spinel MgCr2S4 by hybrid DFT (HSE06) → calculated min. direct gap 2.86 eV
Ca3PBr3 in Pm-3m, no. 221 by hybrid DFT (HSE06) → calculated min. direct gap 2.53 eV